| Crystal | Space group | Case | Theory | Remark | Binding energy of interstitial Cl to the vacancy (positive if they attract, without zero-point energy) [eV] | Binding energy of interstitial Cl to the vacancy (positive if they attract, with zero-point energy from r2SCAN) [eV] |
|---|---|---|---|---|---|---|
| ruthenium aluminide (RuAl) | Pm-3m, #221 | Cl trapped at a vacancy of Ru, Cl coordinated by 8 Al and 3 Ru | RPBE on rescaled r2SCAN geometries | not checked against measurements | 3.45 | 3.50 |